Simulation summary

Task: estimate the ωB97M-V//r2SCAN+rVV10 result for TaCl5 on the bare AlN(10-10) surface (coverage 1.08 per nm², intact) (remark: not checked against measurements; partly dissociated, with a bond stretched by over 18%; at best metastable, as a reacted form is lower in r2SCAN+rVV10).
Answer: adsorbate binding energy E_b (more negative = stronger binding) -5.80 eV

Task: estimate the DFT (r2SCAN) result for Se on Si's site with added H near the interface of SiO2 on Si(001) (3.7 Å into the Si from interface 1) (remark: one site in one model; one charge is only metastable; the same calculation in HSE06 missed its lab check).
Answer: E_t − E_v (+1/0), Si 0.87 eV and E_t − E_v (0/-1), Si 1.07 eV

Task: estimate the LDA on r2SCAN+rVV10 geometries result for a shorted capacitor of polar (Pca21) Hf0.5Zr0.5O2 (111) between Pt(111) electrodes (6 cation planes thick, ordered alloy, fcc Pt strained to fit the film, abrupt single-domain model, polarization counted from cubic fluorite, with 1/2 N added for each outermost cation at its top interface, polarized away from the top interface) (remark: not checked against measurements; an electrode reconstructed; an electrode reconstructed in the reference capacitor).
Answer: electron barrier shift ΔΦ_e at the upper interface (nonstoichiometric minus stoichiometric) 0.42 eV

Task: estimate the harmonic transition-state theory on r2SCAN+rVV10//rev-vdW-DF2 result for HCOOH(ads) → COOH(ads) + H(ads) on acetylacetonate-covered Ru(10-15) (1.8 ligands/nm²) (1.69 nm² cell, acac: acetylacetonate) (remark: the same calculation in rev-vdW-DF2 missed its lab check on clean surfaces' barriers; the saddle is mainly another motion than the bond's breaking).
Answer: decadic logarithm of the forward rate coefficient in s⁻¹ at 200 °C 11.0, decadic logarithm of the forward rate coefficient in s⁻¹ at 300 °C 11.4, decadic logarithm of the forward rate coefficient in s⁻¹ at 400 °C 11.7 and log10 of the reverse rate constant in s⁻¹ at 300 °C, per site at unit coverages 3.5

Task: estimate the r2SCAN+rVV10 result for the ligand transfer F* + SnCl4 → Cl* + SnFCl3, which hands Cl to a top Hf atom (originally bonded to 5 F and 3 O) on fluorinated (-111) surface of monoclinic HfO2 with 18.3 F atoms per nm² (1.31 nm² cell) (remark: the starting site has a lower form; the surface is metastable, as it has a lower form).
Answer: zero-point energy change upon adsorption prior to reaction 0.01 eV and change in zero-point energy from the separated reactants to the separated products -0.01 eV

Q: What does ωB97M-V//ωB97X-D3(BJ) give for an intermediate of the gas-phase ligand exchange Cu(hfac)(cod) + BH3 → CuH(cod) + BH2OC(CF3)(CHC(CF3)(O)) (singlet, with both the old and the new bonds; cod: 1,5-cyclooctadiene, hfac: hexafluoroacetylacetonate) (remark: not checked against measurements)?
A: The H(298 K) − ΣH(free reactants, 298 K) is -81.7 kJ mol⁻¹.

Q: What does optB88-vdW//rev-vdW-DF2 give for the reaction (MeCp)* → cyclo[C(CH2)CHCHCHCH]* + H* on Hf/N-terminated HfN(100) (remark: the same calculation in rev-vdW-DF2 missed its lab check)?
A: The forward barrier E_a,fwd, referenced to the adsorbed reactant is 1.11 eV.

Q: What does ωB97X-D3(BJ) give for the transition state of the gas-phase protolysis RuCp2 + HBr → RuCpBr + CpH (singlet path)?
A: The length of the forming H–C bond is 1.15 Å and the Mayer bond order of the forming H-C bond is 0.76.

Q: What does DFT (r2SCAN) give for V_O + H near the interface of a-HfO2 on a-SiO2 (2.0 Å into the amorphous HfO2 from interface 1) (remark: one site in one model; the defect moves or rebonds away from this site; a lower structure may be missing; not checked against measurements)?
A: The reaction energy of passivation with H2 as the atomic reservoir, E_F at midgap of amorphous HfO2 (negative if exothermic) is -0.21 eV.

Task: estimate the ωB97X-D3(BJ) result for gaseous MoO2Cl2(thf)⁻ (doublet, in loosely held pieces, anion of: dichlorodioxo(tetrahydrofuran)molybdenum).
Answer: shortest d(Mo–O) 1.697 Å and shortest d(Mo–Cl) 2.350 Å

Q: What does DFT-PBEsol give for the band of the symmetric N-H stretch of NH2 bonded to Si (one mode per cell) at the reacting site before the step N-H* + N-HfCl3* → (N)2HfCl2* + HCl (earlier: HfCl4 binds at N-H and loses Cl as HCl) on β-Si3N4(0001) with 6.0 NH2 and 6.0 NH per nm² (1.5 nm² cell) (remark: such values missed their lab check in r2SCAN+rVV10)?
A: The harmonic normal-mode frequency is 3453 cm⁻¹.

Q: What does transition-state theory with Eckart tunneling on ωB97M-V//ωB97X-D3(BJ) give for Ta(N(CH3)2)5(g) + H(g) → Ta(CH3NCH2)(N(CH3)2)4(g) + H2(g) (remark: not checked against measurements)?
A: The log10 per-collision reaction probability (HPL, 100 °C) is -3.5, the log10 per-collision reaction probability (HPL, 200 °C) is -3.2, the log10 per-collision reaction probability (HPL, 300 °C) is -3.0 and the log10 per-collision reaction probability (HPL, 400 °C) is -2.8.

Q: What does r2SCAN + T-matrix and Boltzmann transport give for N_i in c-Si (charge -1, no free-carrier scattering, 1e20 defects/cm³, 300 K, relaxation-time approximation) (remark: this method missed its lab check on dopants that give free carriers; rough, as an atom is too loosely held to be harmonic; its structure depends on the supercell's size)?
A: The 50% accumulation frequency of the lattice thermal conductivity is 1.9 THz and the MFP below which phonons contribute 50% of the lattice thermal conductivity is 1100 nm.

Q: What does r2SCAN+rVV10 give for Si-substituted ZnO in the rocksalt structure (cation-site occupancy: 2.08% Si, 2.08% compensating vacancies) (stress-free, one quasi-random Zn46SiO48 cell)?
A: The effective CN of Zn is 5.9, the average bond length l_av of Zn is 2.121 Å, the effective CN of Si is 6.0, the average bond length l_av of Si is 1.820 Å, the effective CN of O is 5.7 and the average bond length l_av of O is 2.108 Å.

Task: estimate the PBEsol on HSE06 geometries result for F on O's site next to F on O's site in rutile TiO2 [P42/mnm] (charge +1, spin 1/2, about C1 symmetry, nucleus: O with 3 Ti at 1.86 to 2.04 Å, 2.04 Å from the atom with the most spin) (remark: this charge is never the stable one; the sign means little, as η is near 1).
Answer: ¹⁷O quadrupole coupling constant -1.18 MHz

Task: estimate the r2SCAN on r2SCAN+rVV10 geometries result for an O atom (in a molecule with no bond to the surface; bonded to C; accepting 2 H bonds from O) of intact adsorbed HCHO on am-SiO2 with a surface OH concentration of 4.1 per nm² (coverage 0.69 per nm²) (remark: one small patch, and a learned potential made the glass; the surface is metastable, as it has a lower form; at best metastable, as a reacted form is lower).
Answer: initial-state Bader charge of O (no core hole) -1.16 e